DFT results

Calculations on rhombohedral CsErS2 in R-3m with PBEsol+SOC yield a magnetic moment per atom of 0.71 μB/atom.